First-principles data

We ran r2SCAN+rVV10 on a free-standing (-111) film of 5 cation layers cut from monoclinic (P21/c) Hf0.5Zr0.5O2 (Hf and Zr in alternate planes, with 3 NH3 taken up on each face per 44 Å² cell) (remark: not checked against measurements; sensitive to the arrangement of H) and found that its d_1,2 (cation layers numbered from the higher-E$_{vac}$ surface) is 3.156 Å, its d_2,3 (cation layers numbered from the higher-E$_{vac}$ surface) is 3.161 Å, its d_3,4 (cation layers numbered from the higher-E$_{vac}$ surface) is 3.160 Å and its d_4,5 (cation layers numbered from the higher-E$_{vac}$ surface) is 3.157 Å. We ran r2SCAN+rVV10 on a slab model of the monoclinic HfO$_2$ (001) surface (P21/c, free-standing, 2 cation layers) (relaxed in-plane lattice parameters, as-cut surface areas, clean surfaces) (remark: not checked against measurements; the film left that phase as it relaxed, and what it became depends on the search) and found that its vertical distance from cation layer 1 to cation layer 2, counted from the surface and averaged over the upper and lower faces is 2.389 Å. We ran r2SCAN+rVV10 on a free-standing (001) film of 4 cation layers cut from polar orthorhombic (Pca21) ZrO2 (polar axis c, with 2 H2O taken up on each face and 1 × (H⁺ taken off on the positive face and H⁺ added on the negative face) per 27 Å² cell) (remark: not checked against measurements) and found that its distance between cation planes 1 and 2, counting from the positively polarised side is 2.536 Å, its distance between cation planes 2 and 3, counting from the positively polarised side is 2.538 Å and its distance between cation planes 3 and 4, counting from the positively polarised side is 2.527 Å. We ran r2SCAN+rVV10 on a free-standing (0001) film of 3 cation layers cut from wurtzite (P63mc) AlN (2×2 cell, with 3 × (F⁻ added on the positive face and H⁺ added on the negative face) per 33 Å² cell) (remark: not checked against measurements) and found that its distance between cation planes 1 and 2, counting from the positively polarised side is 2.492 Å and its distance between cation planes 2 and 3, counting from the positively polarised side is 2.494 Å.